- ordered Mo$_{0.75}$W$_{0.25}$Pt$_2$ in Immm, orthorhombic: r²SCAN mean distance from W to its 14 nearest neighbours 2.871 Å